Computed values

| Crystal | System | Theory | Remark | Adsorption-induced vacuum level shift ΔE_vac (relative to the surface without adsorbate) [eV] |
|---|---|---|---|---|
| hydroxylated α-cristobalite SiO2(101) (single silanols, 4.9 OH/nm²) | adsorbed product of the step O-SiH2Me* + O3 → O-SiHMe(OOOH)* (earlier: SiH3Me binds at O-H and loses H as H2), surface concentration Γ = 0.61 nm⁻² | r2SCAN on r2SCAN+rVV10 geometries | the product may have lower forms | 0.15 |